Simulation summary

Calculations on C replacing Ge on the amorphous side of the Ti₀.₅₀(Si,Ge)0.50/Si₀.₅Ge₀.₅ contact (site 24 of wide sample 6, 7-fold Ti coordination) with HSE06+SOC yield an energy of segregation from the bulk of -0.57 eV and an electron SBH shift of -0.073 eV.

With r²SCAN (our DFT code, unrelaxed, k points: 4), we obtain for S substituting for Si in plane 2 (site 1, 4 Si neighbors) at the a-Ti₀.₅₀Si₀.₅₀/Si interface, sample 14 an energy of segregation from the bulk of -1.50 eV and an electron SBH shift of -0.260 eV.

Calculations on Ga for Si in plane 5 (site 3, with 4 Si as neighbours) at a contact of amorphous Ti0.50Si0.50 on Si, wide sample 3 with r²SCAN (VASP, relaxed, k points: 3) yield an energy of segregation from the bulk of -0.7 eV, an electron SBH shift of 0.395 eV and a V_doped − V_undoped of 1.69 Å3.